Computed values

Formula; System; Theory; Remark; Result
α-cristobalite SiO2(101) terminated by 4.9 non-geminal single silanol groups per nm²; reaction O-H* + SiMe3(NC4H8) → O-SiMe3* + pyrrolidine (first ligand exchange), 1.63 nm² cell; HSE06-D3(BJ)//r²SCAN+rVV10; "r2SCAN+rVV10 missed its lab check on barriers; a higher saddle may lie on the way; a lower path may exist; the by-product is still bonded"; reverse barrier height with respect to the products in their adsorbed state 0.04 eV
an N dangling bond (backed by two Si) near the interface of Si3N4 on Si(001); 3.1 Å into the amorphous Si3N4 from interface 1, total charge 0, reaction: N• + H2 → N-H + H; DFT (r2SCAN); "one path at one site in one model; the products have a lower arrangement; not checked against measurements"; E_TS − E_FS 0.52 eV
•Ge≡Ge3 defect near the GeO2/Ge(001) interface; 0.9 Å into the Ge from interface 1, total charge 0, reaction: Ge• + H2 → Ge-H + H; DFT (r2SCAN); "one path at one site in one model; the end is hardly a minimum; not checked against measurements"; "E_TS − E_FS 0.01 eV; ΔE = E_final − E_initial 1.47 eV"
oxygen vacancy near the a-HfO2/a-SiO2 interface; 2.0 Å into the amorphous HfO2 from interface 1, total charge 0, reaction: among the atoms of the O vacancy + H2, a step that breaks Hf-H, Hf-O, Hf-H, Hf-O, Hf-O and Hf-H and forms Hf-O, Hf-H, Hf-O, Hf-O, Hf-O, Hf-O, Hf-H, Hf-H and O-Si; r²SCAN+rVV10; "one path at one site in one model; a more direct path may be much lower; may include a change elsewhere in the stack; a doubtful saddle; no saddle lies above both ends; not checked against measurements"; E_TS − E_FS 1.15 eV
a regular Si-Ge bond near the interface of SiO2 on Ge(001); 0.2 Å into the amorphous SiO2 from interface 2, total charge 0, reaction: Si-Ge + H2 → Si-H + H-Ge; r²SCAN+rVV10; "one path at one site in one model; not checked against measurements"; E_TS − E_FS 1.25 eV
an O vacancy near the interface of amorphous HfO2 on amorphous In3GaZn2O8; 2.8 Å into the amorphous In3GaZn2O8 from interface 2, total charge +2, reaction: H in the O vacancy + H on a nearby anion → the vacancy + H2; HISS; "one path at one site in one model; not checked against measurements"; E_TS − E_FS 0.16 eV
oxygen vacancy near the a-Al2O3/a-InGaZnO4 interface; 6.6 Å into the amorphous InGaZnO4 from interface 2, total charge +2, reaction: H in the O vacancy + H on a nearby anion → the vacancy + H2; DFT (r2SCAN); "one path at one site in one model; not checked against measurements"; E_TS − E_FS 0.51 eV
a Si dangling bond (backed by three Si) near the interface of SiO2 on Si0.75Ge0.25(001) strained to Si; 0.8 Å into the Si0.75Ge0.25 from interface 2, total charge -1, reaction: Si-H + H in a bond of the channel → bare Si + H2; DFT (r2SCAN); "one path at one site in one model; the bonds that change differ from those named; the products have a lower arrangement; the same calculation in HSE06 missed its lab check"; E_TS − E_FS 0.43 eV
otherwise H-covered Ge(001)-2×1; reaction Ge2H6(g) → GeH3* + GeH3* (dissociative adsorption) at the two atoms of one dimer (bare Ge and bare Ge), 2.56 nm² cell; HSE06-D3(BJ)//r²SCAN+rVV10; "r2SCAN+rVV10 missed its lab check on barriers; other bonds change too; the product isn't quite the equation's"; energy barrier of the reverse step 1.05 eV
clean, stepped (001) surface of silicon (2×1, SB steps, rebonded edge); reaction Ge2H6(g) → Ge2H5* + H* (dissociative adsorption) at two neighbouring rebonded atoms at a step's foot (bare Si and bare Si), 4.73 nm² cell; HSE06-D3(BJ)//r²SCAN+rVV10; "r2SCAN+rVV10 missed its lab check on barriers; a structure isn't fully relaxed; the steps were kept buckled, though a level form with spins is lower in some methods"; energy barrier of the reverse step 2.12 eV
unbroken, regular Si-O bond in the vicinity of the a-SiO2-on-a-InGaZnO4 interface (model no. 2); 2.1 Å into the amorphous SiO2 from interface 1, total charge 0, reaction: Si-O + H2 → Si-H + H-O; RPBE; "one path at one site in one model; may include a change elsewhere in the stack; not checked against measurements"; E_TS − E_FS 0.97 eV
β-Si3N4(0001) slab capped with 6.0 NH2/nm² and 6.0 NH/nm²; "etch step (*N)2(*NH)Zr(NH2) + HF(g) → (*N)2(*NH)ZrF + NH3(g) (HF replacing NH2; Zr in place of the reacting Si atom; the site also has a dative bond to *NH), 1.50 nm² cell"; rev-vdW-DF2//r²SCAN+rVV10; "r2SCAN+rVV10 missed its lab check on barriers; a barrierless path may exist; a higher saddle may lie on the way; the saddle covers only a later part of the step; the saddle covers only part of the step; the saddle may be that of another motion"; energy barrier for the back reaction from the adsorbed product complex 0.20 eV
an O vacancy near the interface of amorphous HfO2 on amorphous InGaZn4O7; 1.8 Å into the amorphous HfO2 from interface 1, total charge 0, reaction: the O vacancy + H2 → 2 H on its cations; r²SCAN+rVV10; "one path at one site in one model; may include a change elsewhere in the stack; not checked against measurements"; E_TS − E_FS 1.48 eV
Si0.5Ge0.5(100) 2×1 with a single F bonded to each dimer atom; "etch step (*Si)2GeF2 + F(g) → (*Si)GeF3 + *Si• (F• breaking the Ge-Si back bond, from the Ge side; once the site has reacted with 1 F2), at a site where one Ge atom starts bonded to F at 1.72, F at 1.77, Si at 2.39, Si at 2.40 Å, 1.22 nm² cell"; HSE06-D3(BJ)//r²SCAN+rVV10; "this method missed its lab check on barriers; a barrierless path may exist; a lower path may exist; its electronic state is in doubt; one random arrangement of the alloy; semilocal DFT tends to lower or remove radicals' barriers; the etchant has already bound at the start; the path was followed in a higher electronic state; the saddle covers only part of the step; the saddle may be that of another motion"; E_b,rev 0.99 eV
•Si≡Si3 defect near the HfO2/Si(001) interface; 0.7 Å into the Si from interface 2, the lower (001) face of Si against HfO2, total charge 0, reaction: Si• + HCl → Si-Cl + H; DFT (r2SCAN); "one path at one site in one model; the released atom ends up bonded, not free; the products have a lower arrangement; not checked against measurements"; "E_TS − E_FS 1.09 eV; ΔE = E_final − E_initial -1.05 eV"
nitrogen vacancy (V_N) in the vicinity of the Al2O3/Al0.25Ga0.75N(0001) interface; 1.5 Å into the Al0.25Ga0.75N from interface 1, the Ga face, (0001), of Al0.25Ga0.75N against Al2O3, total charge +1, reaction: the N vacancy + H2 → 2 H on its cations; HISS; "one path at one site in one model; the H2 is bound to the site; not checked against measurements"; E_TS − E_FS 1.95 eV